crystal	case	method	remark	dissociation energy at 0 K [eV]
gas-phase H-loss channel [TaHF3]⁺ → [TaF3]⁺ + H	-	ωB97M-V//ωB97X-D3(BJ)	not checked against measurements	3.17
reaction C2H5I⁺(g) → CH3CHI(g) + H⁺(g)	parent molecule: iodoethane	ωB97M-V//ωB97X-D3(BJ)	not checked against measurements	8.50
gas-phase H-loss channel [WHF3]⁺ → [WF3]⁺ + H	-	ωB97M-V//ωB97X-D3(BJ)	not checked against measurements; a ground state's spin is unsure; spin-contaminated	2.61
the gas-phase dissociation SnMeCl3⁻ → SnCl3 + CH3⁻	-	ωB97M-V//ωB97X-D3(BJ)	not checked against measurements	4.61
gas-phase F-loss channel [CF2CFCF2]⁺ → [CF2CFCF]⁺ + F	parent molecule: pentafluoroallyl radical	ωB97M-V//ωB97X-D3(BJ)	not checked against measurements	5.66
reaction TeOF4⁺(g) → TeOF3(g) + F⁺(g)	-	ωB97M-V//ωB97X-D3(BJ)	not checked against measurements	8.59
gas-phase reaction PO2Br⁻ → PO2 + Br⁻	-	ωB97M-V//ωB97X-D3(BJ)	not checked against measurements	1.77
the gas-phase dissociation OsO3F⁺ → OsO2F⁺ + O	-	ωB97M-V//ωB97X-D3(BJ)	not checked against measurements; unsure, as CCSD(T) disagrees	4.12
AlFBr⁻ + Br dissociation channel of isolated AlFBr2⁻	-	ωB97M-V//ωB97X-D3(BJ)	not checked against measurements	3.10
the gas-phase dissociation SnF(NH2)⁻ → Sn(NH2)⁻ + F	-	ωB97M-V//ωB97X-D3(BJ)	not checked against measurements	5.26
gas-phase dissociation MoMe(CO)2⁻ → MoMe(CO)⁻ + CO	-	ωB97M-V//ωB97X-D3(BJ)	not checked against measurements; a ground state's spin is unsure	2.19
the gas-phase dissociation WCl5(NCO)⁻ → WCl5 + NCO⁻	-	ωB97M-V//ωB97X-D3(BJ)	not checked against measurements; far from the other functionals	3.24
gas-phase dissociation RhCp(C2Me2)⁺ → RhCp⁺ + MeC≡CMe	C2Me2: 2-butyne	ωB97M-V//ωB97X-D3(BJ)	not checked against measurements	1.94
the gas-phase dissociation ZrCl2(NEtMe)⁻ → ZrCl2⁻ + NEtMe	-	ωB97M-V//ωB97X-D3(BJ)	not checked against measurements	3.34
gas-phase dissociation Rh(Me-amd)(CO)⁺ → Rh(Me-amd)⁺ + CO	Me-amd: N,N'-dimethylacetamidinato	ωB97M-V//ωB97X-D3(BJ)	not checked against measurements	1.62
the gas-phase dissociation SnClI2⁺ → SnClI + I⁺	-	ωB97M-V//ωB97X-D3(BJ)	not checked against measurements	3.17